Simulation summary

rev-vdW-DF2//r²SCAN+rVV10 predicts that (2,4-dimethylpentadienyl)(ethylcyclopentadienyl)ruthenium adsorbed on a full inhibitor layer of trimethoxy(propyl)silane (bound by Si(nPr)(OMe)3 + H* → SiC5H13O2* + CH4O; 2.8 per nm²), less one molecule per cell, on amorphous SiO2 with 4.1 OH per nm² (1.45 nm² cell) (remark: not checked against measurements; one patch of a glass that a learned potential made; the slab has a lower form) has a ΔE_ads for the molecularly adsorbed state (negative = stable) of -0.82 eV. DD-r²SCAN gives the point defect Fe_i in 4H-carborundum (P6_3mc) (most stable configuration of each charge state) (remark: not checked against measurements) a relaxation volume ΔV_rel of the 0 charge state of 9.7 Å3, a strain derivative of the formation energy in charge state 0 under tensile biaxial strain in the (001) plane of -283 meV/% and a ∂E_form/∂ε for [100] uniaxial loading with free lateral relaxation, tensile strain positive, charge 0 of -113 meV/%.